Q: What does DFT-PBEsol give for K8Na4P2BiSb (space group Imm2)?
A: The density is 2.453 g/cm³, the mean distance to the nearest neighbour is 3.246 Å, the lattice constant a is 5.427 Å, the lattice constant b is 21.18 Å, the lattice constant c is 9.394 Å and the mean distance from Sb to its 3 nearest neighbours is 3.114 Å.

Q: What does DFT-PBEsol give for Ba4TiCoO8 (space group Cmmm)?
A: The density is 6.459 g/cm³, the mean distance to the nearest neighbour is 2.153 Å, the lattice constant a is 5.543 Å, the lattice constant b is 13.13 Å, the lattice constant c is 5.538 Å and the mean distance from Ba to its 9 nearest neighbours is 2.744 Å.

Task: estimate the DFT (r2SCAN) result for Cd4HgS2Se3 (space group Cm).
Answer: density 5.720 g/cm³, mean distance to the nearest neighbour 2.594 Å, lattice constant a 14.18 Å, lattice constant b 4.281 Å, lattice constant c 10.47 Å and β of the conventional cell 119.6 °

Q: What does DFT-PBEsol give for VFe2NiPt2 (space group I4mm)?
A: The density is 13.31 g/cm³, the mean distance to the nearest neighbour is 2.594 Å, the lattice constant a is 3.706 Å, the lattice constant c is 22.22 Å, the mean distance from Pt to its 12 nearest neighbours is 2.629 Å and the mean distance from Ni to its 12 nearest neighbours is 2.602 Å.

Q: What does HSE06+D3 give for diphosphorus triselenide (space group P21/c)?
A: The density is 3.719 g/cm³, the mean distance to the nearest neighbour is 2.269 Å, the lattice constant a is 4.589 Å, the lattice constant b is 10.33 Å, the lattice constant c is 12.12 Å and the β of the conventional cell is 111.7 °.

Q: What does DFT-PBEsol give for NdIrInAlGa3 (space group Fmmm) (remark: not the ground state)?
A: The density is 8.569 g/cm³, the mean distance to the nearest neighbour is 2.695 Å, the lattice constant a is 8.802 Å, the lattice constant b is 8.812 Å, the lattice constant c is 13.74 Å and the mean distance from Ga to its 3 nearest neighbours is 2.596 Å.

Q: What does DFT (r2SCAN) give for Y4Co2Ni6SiGe7 (space group I-42m)?
A: The density is 7.253 g/cm³, the mean distance to the nearest neighbour is 2.488 Å, the lattice constant a is 5.697 Å, the lattice constant c is 19.21 Å, the mean distance from Ge to its 4 nearest neighbours is 2.362 Å and the mean distance from Si to its 4 nearest neighbours is 2.305 Å.

Q: What does hybrid DFT (HSE06) give for Cs3RbOBr2 (space group Immm)?
A: The density is 3.722 g/cm³, the mean distance to the nearest neighbour is 3.078 Å, the lattice constant a is 5.583 Å, the lattice constant b is 5.786 Å, the lattice constant c is 18.23 Å and the mean distance from Rb to its nearest neighbour is 2.791 Å.

Q: What does DFT (r2SCAN) give for Ir2Pd2Co3NiSi4 (space group Fmm2)?
A: The density is 10.62 g/cm³, the mean distance to the nearest neighbour is 2.295 Å, the lattice constant a is 7.047 Å, the lattice constant b is 7.059 Å, the lattice constant c is 11.89 Å and the mean distance from Ni to its 8 nearest neighbours is 2.398 Å.

Q: What does DFT (r2SCAN) give for Sr2ZnSeO6 (space group Fm-3m)?
A: The density is 5.929 g/cm³, the mean distance to the nearest neighbour is 2.022 Å, the lattice constant a is 7.751 Å and the mean distance from Sr to its 12 nearest neighbours is 2.743 Å.

Q: What does hybrid DFT (HSE06) give for Ba8Au2P2TeSeS2 (space group Pm)?
A: The density is 5.162 g/cm³, the mean distance to the nearest neighbour is 3.246 Å, the lattice constant a is 8.105 Å, the lattice constant b is 4.688 Å, the lattice constant c is 15.72 Å and the β of the conventional cell is 100.6 °.

Q: What does DFT (r2SCAN) give for Mn2Pd12BiSb (space group I4/mmm)?
A: The density is 11.25 g/cm³, the mean distance to the nearest neighbour is 2.782 Å, the lattice constant a is 5.656 Å, the lattice constant c is 15.85 Å, the mean distance from Bi to its 12 nearest neighbours is 2.863 Å and the mean distance from Sb to its 12 nearest neighbours is 2.841 Å.